At the rev-vdW-DF2 level, Lu2AgSn (space group Fm-3m) shows a density of electronic states g(E) within roughly 0.2 eV on either side of the Fermi level of 0.963 states/eV per atom and a mean Fermi speed of 3.169 10⁵ m/s.

According to SCAN+rVV10, MoPt3 (space group I4/mmm) has a density of electronic states g(E) within roughly 0.2 eV on either side of the Fermi level of 0.678 states/eV per atom and a mean Fermi speed of 4.837 10⁵ m/s.

According to DFT-PBEsol, RuCoNiAl3 (space group P4mm) (-2% biaxial strain in the (001) plane) has a density of electronic states g(E) within roughly 0.2 eV on either side of the Fermi level of 0.403 states/eV per atom, an unscreened plasma energy averaged over polarisation directions of 4.120 eV, a basal-plane Drude plasma energy ħω_p of 4.392 eV, a bulk resistivity × MFP, directional mean of 15.24 10⁻¹⁶ Ω m², a basal-plane ρλ of 13.01 10⁻¹⁶ Ω m² and a c-axis resistivity scaling figure of merit (ρ0λ) of 23.25 10⁻¹⁶ Ω m².

At the DFT-r2SCAN level, D022 tantalum trialuminide shows a density of electronic states g(E) within roughly 0.2 eV on either side of the Fermi level of 0.149 states/eV per atom, an unscreened plasma energy averaged over polarisation directions of 1.904 eV, a basal-plane Drude plasma energy ħω_p of 1.874 eV, a Drude ħω_p (c-axis component) of 1.961 eV, a bulk resistivity × MFP, directional mean of 56.24 10⁻¹⁶ Ω m² and a basal-plane ρλ of 63.13 10⁻¹⁶ Ω m².

At the SOGGA level, Au2InAg2Sb (space group P-4m2) shows a density of electronic states g(E) within roughly 0.2 eV on either side of the Fermi level of 0.345 states/eV per atom.

At the DFT-HSE06 level, Pt2SiGe3 (space group P3m1) (on the lattice of Sn2SiGe3) (remark: doubtful: a control may not isolate what it is meant to, or may not be quite as described) shows a density of electronic states g(E) within roughly 0.2 eV on either side of the Fermi level of 0.307 states/eV per atom.

At the DFT (LDA) level, BaPt4Cd (space group F-43m) (+2% biaxial strain in the (001) plane) shows a density of electronic states g(E) within roughly 0.2 eV on either side of the Fermi level of 0.721 states/eV per atom, a strain energy Es of 8.617 meV atom⁻¹ and an average in-plane stress (σxx + σyy)/2 (tensile > 0) of 3.520 GPa.

At the DFT-r2SCAN level, BaSrZn (space group F-43m) shows a density of electronic states g(E) within roughly 0.2 eV on either side of the Fermi level of 1.434 states/eV per atom, a mean Fermi speed of 2.902 10⁵ m/s, an unscreened plasma energy averaged over polarisation directions of 2.746 eV and a bulk resistivity × MFP, directional mean of 19.41 10⁻¹⁶ Ω m².

According to r²SCAN+rVV10, TiTaCo2Si2 (space group Amm2) has a density of electronic states g(E) within roughly 0.2 eV on either side of the Fermi level of 0.651 states/eV per atom.

At the rSCAN level, TiSi (space group Cmcm) shows a density of electronic states g(E) within roughly 0.2 eV on either side of the Fermi level of 0.357 states/eV per atom and a mean Fermi speed of 3.383 10⁵ m/s.

At the LAK level, TaNi6Cd (space group P4/mmm) shows a density of electronic states g(E) within roughly 0.2 eV on either side of the Fermi level of 0.832 states/eV per atom.

At the DFT-r2SCAN level, TiRh5 (space group Cmmm) shows a density of electronic states g(E) within roughly 0.2 eV on either side of the Fermi level of 1.023 states/eV per atom.

According to DFT (LDA), VAu (space group P4/nmm) has a density of electronic states g(E) within roughly 0.2 eV on either side of the Fermi level of 1.343 states/eV per atom, a mean Fermi speed of 2.068 10⁵ m/s, a spin polarisation near the Fermi level of 6.32 % and a largest atomic spin magnetic moment of 0.275 Bohr magnetons.

According to DFT-r2SCAN, elemental tantalum (space group Im-3m) has a density of electronic states g(E) within roughly 0.2 eV on either side of the Fermi level of 1.276 states/eV per atom, a mean Fermi speed of 6.140 10⁵ m/s, an unscreened plasma energy averaged over polarisation directions of 8.874 eV and a bulk resistivity × MFP, directional mean of 4.316 10⁻¹⁶ Ω m². Experiment gives it a plasma energy of 6.2 eV.

At the DFT-PBEsol level, Ta4WNb (space group P4/mmm) shows a density of electronic states g(E) within roughly 0.2 eV on either side of the Fermi level of 1.112 states/eV per atom, a Voigt–Reuss–Hill shear modulus of 64.80 GPa, a polycrystalline Young's modulus (Hill) of 176.8 GPa, an elastic tensor component C11 of 322.6 GPa, an elastic tensor component C12 of 163.0 GPa and an elastic tensor component C13 of 168.0 GPa.

According to DFT-r2SCAN, V2Tl (space group I4/mmm) (on the lattice of Nb2Tl) has a density of electronic states g(E) within roughly 0.2 eV on either side of the Fermi level of 0.860 states/eV per atom and a mean Fermi speed of 3.101 10⁵ m/s.

At the AM05 level, Co2AgAl (space group P3m1) (-1% uniaxial strain along [1-100]) shows a density of electronic states g(E) within roughly 0.2 eV on either side of the Fermi level of 0.827 states/eV per atom, a mean Fermi speed of 2.886 10⁵ m/s, a spin polarisation near the Fermi level of -50.54 % and a largest atomic spin magnetic moment of 1.807 Bohr magnetons.

According to r²SCAN+SOC, Ta2WSiC4 (space group P3m1) (-0.8% biaxial strain in the (0001) plane) has a density of electronic states g(E) within roughly 0.2 eV on either side of the Fermi level of 0.454 states/eV per atom, a strain energy Es of 1.839 meV atom⁻¹ and an average in-plane stress (σxx + σyy)/2 (tensile > 0) of -2.862 GPa.

According to DFT-PBEsol, Ta3Nb (space group Fm-3m) has a density of electronic states g(E) within roughly 0.2 eV on either side of the Fermi level of 1.366 states/eV per atom, a mean Fermi speed of 5.658 10⁵ m/s, a Voigt–Reuss–Hill shear modulus of 62.73 GPa, a polycrystalline Young's modulus (Hill) of 170.5 GPa, an elastic tensor component C11 of 284.4 GPa and an elastic tensor component C12 of 160.1 GPa.

According to HISS+SOC, NiAuIn (space group Imma) (+3% uniaxial strain along [010]) has a density of electronic states g(E) within roughly 0.2 eV on either side of the Fermi level of 0.312 states/eV per atom, a strain energy Es of 3.668 meV atom⁻¹ and a uniaxial stress σ (positive in tension) of 2.321 GPa.

According to DFT-r2SCAN, LaZnAl (space group Imma) has a density of electronic states g(E) within roughly 0.2 eV on either side of the Fermi level of 0.544 states/eV per atom, an unscreened plasma energy averaged over polarisation directions of 4.675 eV and a bulk resistivity × MFP, directional mean of 13.91 10⁻¹⁶ Ω m².

According to rev-vdW-DF2, L12 TaCo3 (space group Pm-3m) (-0.75% biaxial strain in the (001) plane) has a density of electronic states g(E) within roughly 0.2 eV on either side of the Fermi level of 0.909 states/eV per atom, a mean Fermi speed of 2.637 10⁵ m/s, a strain energy Es of 1.684 meV atom⁻¹ and an average in-plane stress (σxx + σyy)/2 (tensile > 0) of -3.140 GPa.

According to OFR2, MgScAu2Si2 (space group P-6m2) has a density of electronic states g(E) within roughly 0.2 eV on either side of the Fermi level of 0.326 states/eV per atom.

According to DFT-HSE06, CdHgBi2As2 (space group Pm) has a density of electronic states g(E) within roughly 0.2 eV on either side of the Fermi level of 0.265 states/eV per atom.